First-principles data

When AgPdInF6 (P42nm) is calculated with r2SCAN shifted to the HSE06 gap, the direct optical absorption onset E_onset at 1 μm⁻¹ is 2.95 eV, the calculated optical absorption onset relative to E_g is 0.03 eV, the direct optical absorption onset E_onset at 10 μm⁻¹ is 2.98 eV, the direct-transition absorption coefficient α(589 nm) is 0.00 per μm and the ideal PCE at 0.5 μm absorber thickness (direct transitions only) is 4.3 %.

When DyCrTeO6 (P-31c) is calculated with r2SCAN+U shifted to the HSE06 gap (remark: 4f levels left out), the direct optical absorption onset E_onset at 1 μm⁻¹ is 4.79 eV, the calculated optical absorption onset relative to E_g is 0.31 eV, the direct optical absorption onset E_onset at 10 μm⁻¹ is 4.98 eV, the direct-transition absorption coefficient α(589 nm) is 0.00 per μm and the ideal PCE at 0.5 μm absorber thickness (direct transitions only) is 0.0 %.